DFT results

| crystal | symmetry | case | theory | remark | result |
|---|---|---|---|---|---|
| CuZnV3 | #107 | - | r²SCAN+SOC | - | average DOS within approximately ±0.2 eV of the Fermi level 0.626 states/eV per atom |
| Ir3Cu | #65 | - | WC | - | average DOS within approximately ±0.2 eV of the Fermi level 1.515 states/eV per atom; average vF 3.208 10⁵ m/s |
| Nb2W2Ta | #139 | - | HSE | - | average DOS within approximately ±0.2 eV of the Fermi level 0.794 states/eV per atom |
| AgMo7 | #123 | - | WC | - | average DOS within approximately ±0.2 eV of the Fermi level 0.847 states/eV per atom |
| Ni4LaSi | #65 | - | r²SCAN | - | average DOS within approximately ±0.2 eV of the Fermi level 0.586 states/eV per atom; Drude ħω_p (rms average over x, y and z) 3.861 eV; orientationally averaged ρλ figure of merit 12.14 10⁻¹⁶ Ω m² |
| Fe2Pr | #227 | - | mTASK | doubtful: the run may have ended in a false, metastable or unconverged electronic or spin state | average DOS within approximately ±0.2 eV of the Fermi level 1.973 states/eV per atom; spin polarisation near the Fermi level 47.91 %; maximum atom-resolved spin moment 2.439 Bohr magnetons |
| SnInIr2 | #123 | - | r²SCAN | - | average DOS within approximately ±0.2 eV of the Fermi level 0.262 states/eV per atom; Drude ħω_p (rms average over x, y and z) 6.500 eV; unscreened plasma energy in the basal plane 5.415 eV; bare c-axis plasma frequency ωp,c 8.254 eV; orientationally averaged ρλ figure of merit 11.75 10⁻¹⁶ Ω m²; ab-plane ρ × λ 16.58 10⁻¹⁶ Ω m² |
| Ti2CP | P63/mmc | - | GGA-PBEsol | - | average DOS within approximately ±0.2 eV of the Fermi level 0.608 states/eV per atom; polycrystalline shear modulus in the Voigt-Reuss-Hill approximation 104.3 GPa; modulus of elasticity (Hill average) 266.3 GPa; second-order elastic constant C11 268.9 GPa; second-order elastic constant C12 144.8 GPa; second-order elastic constant C13 153.4 GPa |
| CuGeP2 | I-42d | - | GGA-PBEsol | - | average DOS within approximately ±0.2 eV of the Fermi level 0.484 states/eV per atom; polycrystalline shear modulus in the Voigt-Reuss-Hill approximation 19.58 GPa; modulus of elasticity (Hill average) 54.92 GPa; second-order elastic constant C11 103.9 GPa; second-order elastic constant C12 96.56 GPa; second-order elastic constant C13 79.50 GPa |
| PtNb | #123 | - | BEEF-vdW | - | average DOS within approximately ±0.2 eV of the Fermi level 0.646 states/eV per atom; average vF 5.876 10⁵ m/s; polycrystalline shear modulus in the Voigt-Reuss-Hill approximation 109.5 GPa; modulus of elasticity (Hill average) 281.8 GPa; second-order elastic constant C11 403.8 GPa; second-order elastic constant C12 85.55 GPa |
| W5Nb | #164 | - | DFT-LDA | - | average DOS within approximately ±0.2 eV of the Fermi level 0.389 states/eV per atom |
| ordered In0.75Ga0.25 | #221 | - | HSE | - | average DOS within approximately ±0.2 eV of the Fermi level 0.475 states/eV per atom; average vF 12.77 10⁵ m/s |
| CuAu7 | #225 | - | HSE | - | average DOS within approximately ±0.2 eV of the Fermi level 0.264 states/eV per atom |
| Ir3Mg | #44 | - | HISS+SOC | - | average DOS within approximately ±0.2 eV of the Fermi level 0.365 states/eV per atom; average vF 6.451 10⁵ m/s |
| WVNb | #164 | sheared by +5.4% between the [0001] and [1-100] axes | r²SCAN+SOC | - | average DOS within approximately ±0.2 eV of the Fermi level 1.056 states/eV per atom; strain energy 7.803 meV atom⁻¹; shearing stress (τ) 3.315 GPa |
| MgScAu2Si2 | P-6m2 | - | GGA-PBEsol | - | average DOS within approximately ±0.2 eV of the Fermi level 0.329 states/eV per atom; polycrystalline shear modulus in the Voigt-Reuss-Hill approximation 59.14 GPa; modulus of elasticity (Hill average) 151.3 GPa; second-order elastic constant C11 225.8 GPa; second-order elastic constant C12 98.30 GPa; second-order elastic constant C13 66.67 GPa |